clean W(110) compared with amorphous SiO2 with an OH density of 4.1 nm⁻², initial uptake of (1-ethyl-1,4-cyclohexadiene)(ethylbenzene)ruthenium with no inhibitor, precursor partial pressure 10 Pa by transition-state theory on optB88-vdW//r2SCAN+rVV10 (no better than guessing on published processes) (remark: r2SCAN+rVV10 missed its lab check on sticking probabilities; first steps on ideal surfaces, not a film's selectivity; one patch of a glass that a learned potential made; the reference surface relaxed to a lower form; the slab has a lower form; this approach missed its lab check on selectivity; uptake on SiO2 is rough; uptake on W(110) may be too high) -> log10 of the uptake rate on W(110) over that on SiO2 (150 °C) 0.9